We ran DFT (r2SCAN) on CuSi₂P₃ (space group Cc) and found that its D_calc is 3.30 g/cm^3, its E_compound − E_competing phases is -100 meV atom⁻¹ and its E_coh is 4.18 eV/atom.
We ran r²SCAN+U on PbZnIn₄V₆O₂₄ (space group C2/m) and found that its D_calc is 4.88 g/cm^3 and its E_compound − E_competing phases is 12 meV atom⁻¹.
When Bi2Te3 (space group Pnma) is calculated with optB86b-vdW, the D_calc is 7.71 g/cm^3 and the E_compound − E_competing phases is 51 meV atom⁻¹. Experiment gives Bi2Te3 (hexagonal, R-3m) a density of 7.74 g/cm³ (298 K).
We ran DFT (r2SCAN) on Fe₉Al (space group P4/mmm) and found that its D_calc is 7.37 g/cm^3, its E_compound − E_competing phases is 31 meV atom⁻¹, its E_coh is 4.61 eV/atom and its DOS at E_F is 0.59 per eV per atom.
We ran DFT (r2SCAN) on Ti₃Au₃C₂ (space group P6₃/mmc) and found that its D_calc is 11.25 g/cm^3, its E_compound − E_competing phases is -13 meV atom⁻¹, its E_coh is 5.61 eV/atom and its DOS at E_F is 0.34 per eV per atom.
We ran r²SCAN+rVV10 on CuNiVO₄ (space group Cmcm) and found that its D_calc is 5.36 g/cm^3, its E_compound − E_competing phases is 23 meV atom⁻¹ and its E_coh is 5.39 eV/atom.
We ran DFT (r2SCAN) on Ag₇CdZnGa₇Te₄S₁₂ (space group P1) (no spin) and found that its D_calc is 5.08 g/cm^3 and its E_coh is 3.28 eV/atom.
When NaSrPaZrO₆ (space group P2₁) is calculated with DFT (r2SCAN), the D_calc is 6.14 g/cm^3, the E_compound − E_competing phases is 41 meV atom⁻¹ and the E_coh is 6.64 eV/atom.
When WNi₅Cu₃ (space group Amm2) is calculated with DFT (r2SCAN), the D_calc is 10.92 g/cm^3, the E_compound − E_competing phases is 27 meV atom⁻¹, the E_coh is 4.78 eV/atom and the DOS at E_F is 0.53 per eV per atom.
When PdInSn (space group Cmce) is calculated with DFT (r2SCAN), the D_calc is 8.86 g/cm^3, the E_compound − E_competing phases is 21 meV atom⁻¹, the E_coh is 3.65 eV/atom and the DOS at E_F is 0.40 per eV per atom.
When In₂Si₂O₇ (space group Fd3̄m) is calculated with DFT (r2SCAN), the D_calc is 6.30 g/cm^3 and the E_coh is 5.49 eV/atom. Experimentally, In2Si2O7 (C2/m) has a density of 5112 kg/m³, or 5.112 g/cm³.
We ran r²SCAN+rVV10 on BaBi₂O₆ (space group P3̄1m) and found that its D_calc is 6.96 g/cm^3, its E_compound − E_competing phases is 8 meV atom⁻¹ and its E_coh is 4.23 eV/atom.
We ran DFT (r2SCAN) on Ti4SiB7 (space group P-3m1) and found that its D_calc is 4.36 g/cm^3, its E_compound − E_competing phases is 57 meV atom⁻¹, its E_coh is 6.55 eV/atom and its DOS at E_F is 0.15 per eV per atom.
When Hf₂Ta₂GaC₃ (space group P6₃/mmc) is calculated with DFT (r2SCAN), the D_calc is 12.81 g/cm^3, the E_coh is 7.63 eV/atom and the DOS at E_F is 0.30 per eV per atom.
We ran hybrid DFT (HSE06) on Bi12NiGa11O48 (space group Cmmm) and found that its D_calc is 8.14 g/cm^3.
When ZrTaN (space group P4/mmm) is calculated with DFT (r2SCAN), the D_calc is 11.17 g/cm^3, the E_compound − E_competing phases is 21 meV atom⁻¹, the E_coh is 7.40 eV/atom and the DOS at E_F is 0.53 per eV per atom.